First-principles data

[PBEsol+SOC] Pd2CuIn [P4/mmm]: N(E) within ~0.2 eV of E_F = 0.216 states/eV per atom
[GFN1-xTB (tight binding)] TiPt2S2Se4 [P-3m1, #164], +2% biaxial strain in the (0001) plane, other dimensions held (remark: doubtful: it relaxed to a cell whose proportions differ from the given one's by over 8%): N(E) within ~0.2 eV of E_F = 1.194 states/eV per atom, ΔE vs. the undeformed cell = 6.129 meV per atom, half-trace of the in-plane stress tensor (compression negative) = 2.821 GPa
[AM05] alpha-tin: calculated VBM–CBM gap = 0.00 eV [expt.: band gap 0.0 eV (α (gray tin), zero-gap)]
[HSE06] SrSi2-type barium disilicide, -1.2% biaxial strain in the (001) plane: calculated VBM–CBM gap = 0.33 eV [expt.: unstrained BaSi2 (Pnma): band gap 1.3 eV]